Within r2SCAN meta-GGA, Cr$_{2}$MnSe$_{3}$S (space group Cm, no. 8) (T = 300 K) is found to have a median group velocity v$_{g}$ of the heat carriers in the most thermally resistive direction of 1.6 km/s and a τ$_{median}$ of heat carriers along the axis of smallest κ of 11 ps.